Simulation summary

DFT (r2SCAN) predicts that orthorhombic W<sub>4</sub>Ag<sub>3</sub> (space group Fmm2) (-3% [001] uniaxial strain) has a longest distance from Ag to its first shell of neighbours of 3.210 Å and a mean transverse strain of 0.749 %. DFT (r2SCAN) predicts that orthorhombic YAgSTe (space group Pmm2) (under biaxial strain of +2% in the (001) plane) has a longest distance from Ag to its first shell of neighbours of 2.935 Å and a strain normal to the (001) plane of -1.846 %.